According to HSE06 (partly with r2SCAN force constants) + T-matrix and Boltzmann transport, interstitial B in wurtzite ZnO (space group P63mc) (charge +3, no free-carrier scattering, 1e20 defects/cm³) (remark: the same calculation in r2SCAN missed its lab check on dopants that give free carriers; the defect's scattering is probably a little low; rough, as an atom is too loosely held to be harmonic) has a mean phonon-defect scattering rate (1.5 THz) of 79 ns⁻¹, a mean phonon-defect scattering rate (2 THz) of 110 ns⁻¹, a mean phonon-defect scattering rate (3 THz) of 140 ns⁻¹ and a mean phonon-defect scattering rate (4 THz) of 150 ns⁻¹.